a monoclinic FeMnGe2(10-2) slab in P21 was studied in r2SCAN, where its work function equals 4.35 eV.
a monoclinic IrScO4(11-1) slab in P2/c was studied in r2SCAN, where its work function equals 5.64 eV.